First-principles data

| compound | system | method | remark | initial-state O 1s binding-energy shift (relative to its element's mean in the defect-free film) [eV] | initial-state O 1s binding-energy shift (relative to the same atom without the defect) [eV] |
|---|---|---|---|---|---|
| amorphous InGaZnO4 of low density (5.24 g/cm³) | O atom (bonded to 1 Ga and 2 Zn; 3.80 Å from the defect) at interstitial H (charge -1; as H on metal; nearest metals Ga at 1.6 Å, Zn at 2.4 Å, Zn at 2.4 Å, Zn at 2.8 Å and In at 3.0 Å) | r²SCAN | not checked against measurements; a learned potential made the glass; usually not the lowest form at this charge; without the cell's charged background, about 0.2 eV higher per unit of positive charge; with the core hole its sign may differ | -0.27 | -0.07 |